Calculated properties

Compound; Space group; System; Functional; Remark; Result
corundum (Al2O3); -; magnesium at the aluminum position neighboring an oxygen vacancy, most stable geometry for each charge state; r²SCAN; not checked against measurements; "relaxation volume (charge +1, Fermi level at the valence band top) 5.6 Å³; relaxation volume (charge +1, Fermi level at the conduction band bottom) 13.6 Å³; slope of the formation energy with tensile biaxial strain in the (001) plane (charge +1, Fermi level at the valence band top) -72 meV/%; slope of the formation energy with tensile strain under uniaxial stress along [100] (charge +1, Fermi level at the valence band top, minimum over orientations) -51 meV/%; slope of the formation energy with tensile strain under uniaxial stress along [100] (charge +1, Fermi level at the valence band top, maximum over orientations) 13 meV/%"
magnesium oxide (MgO); No. 225; fluorine at the oxygen position neighboring an oxygen vacancy, most stable configuration on the diffusion path; r²SCAN; "a rival form or path lies close; a doubtful electronic state; not checked against measurements"; "relaxation volume (charge +1, Fermi level at the valence band top) 4.4 Å³; relaxation volume (charge +1, Fermi level at the conduction band bottom) 14.2 Å³"
ordered Hf0.5Zr0.5O2; No. 7; silicon at the hafnium position neighboring an oxygen vacancy, chemically ordered alloy, most stable configuration at every charge state; DD-r²SCAN; not checked against measurements; "relaxation volume (charge +2, Fermi level at the valence band top) -3.3 Å³; relaxation volume (charge +2, Fermi level at the conduction band bottom) 1.0 Å³; slope of the formation energy with tensile biaxial strain in the (001) plane (charge +2, Fermi level at the valence band top) 67 meV/%; slope of the formation energy with tensile strain under uniaxial stress along [100] (charge +2, Fermi level at the valence band top) -30 meV/%"
4H-SiC; P63mc; interstitial Cr, in the lowest form on its migration path; PBEsol; not checked against measurements; relaxation volume (charge 0) 6.8 Å³
MnP-type NiSi; -; tin at the nickel position; RPBE; not checked against measurements; "relaxation volume 17.5 Å³; slope of the formation energy with tensile biaxial strain in the (001) plane -257 meV/%; slope of the formation energy with tensile strain under uniaxial stress along [100] -25 meV/%"
Ag; Fm-3m; Nb on Ag's site; RPBE; the same calculation in PBEsol missed its lab check; "relaxation volume 0.4 Å³; slope of the formation energy with tensile biaxial strain in the (111) plane -2 meV/%; slope of the formation energy with tensile strain under uniaxial stress along [100] 0 meV/%"
C16 Al2Cu; -; palladium at the aluminum position; r²SCAN; not checked against measurements; "relaxation volume -2.6 Å³; slope of the formation energy with tensile biaxial strain in the (001) plane -44 meV/%; slope of the formation energy with tensile strain under uniaxial stress along [100] -14 meV/%"
zinc-blende ZnS; No. 216; sulfur vacancy neighboring an interstitial hydrogen atom, most stable geometry for each charge state; HSE06; not checked against measurements; "relaxation volume (charge -1, Fermi level at the valence band top) -11.0 Å³; relaxation volume (charge -1, Fermi level at the conduction band bottom) -21.1 Å³; slope of the formation energy with tensile biaxial strain in the (001) plane (charge -1, Fermi level at the valence band top, minimum over orientations) -6 meV/%; slope of the formation energy with tensile biaxial strain in the (001) plane (charge -1, Fermi level at the valence band top, maximum over orientations) 140 meV/%; slope of the formation energy with tensile strain under uniaxial stress along [110] (charge -1, Fermi level at the valence band top, minimum over orientations) -3 meV/%; slope of the formation energy with tensile strain under uniaxial stress along [110] (charge -1, Fermi level at the valence band top, maximum over orientations) 72 meV/%"
c-Si; -; carbon at a substitutional site neighboring an interstitial nitrogen atom, most stable geometry for each charge state; DD-r²SCAN; -; "relaxation volume (charge -1, Fermi level at the valence band top) -14.8 Å³; relaxation volume (charge -1, Fermi level at the conduction band bottom) -12.1 Å³; slope of the formation energy with tensile biaxial strain in the (001) plane (charge -1, Fermi level at the valence band top, minimum over orientations) 103 meV/%; slope of the formation energy with tensile biaxial strain in the (001) plane (charge -1, Fermi level at the valence band top, maximum over orientations) 123 meV/%; slope of the formation energy with tensile strain under uniaxial stress along [110] (charge -1, Fermi level at the valence band top, minimum over orientations) -17 meV/%; slope of the formation energy with tensile strain under uniaxial stress along [110] (charge -1, Fermi level at the valence band top, maximum over orientations) 121 meV/%"
B20 CoSi; -; indium at the cobalt position; PBEsol; not checked against measurements; "relaxation volume 13.8 Å³; slope of the formation energy with tensile biaxial strain in the (001) plane -253 meV/%; slope of the formation energy with tensile strain under uniaxial stress along [100] -91 meV/%"
VSi2; P6222; interstitial Si, in an open site, not as a dumbbell, lowest such form found; r²SCAN; -; relaxation volume (162-site supercell) 20.5 Å³
CuAu-I ordered In0.5Ga0.5As; No. 115; indium vacancy, chemically ordered alloy, most stable configuration at every charge state; r²SCAN; not checked against measurements; "relaxation volume (charge -2, Fermi level at the valence band top) -26.5 Å³; relaxation volume (charge -2, Fermi level at the conduction band bottom) -57.2 Å³; slope of the formation energy with tensile biaxial strain in the (001) plane (charge -2, Fermi level at the valence band top) 239 meV/%; slope of the formation energy with tensile strain under uniaxial stress along [100] of the tetragonal cell (charge -2, Fermi level at the valence band top, minimum over orientations) 79 meV/%; slope of the formation energy with tensile strain under uniaxial stress along [100] of the tetragonal cell (charge -2, Fermi level at the valence band top, maximum over orientations) 157 meV/%"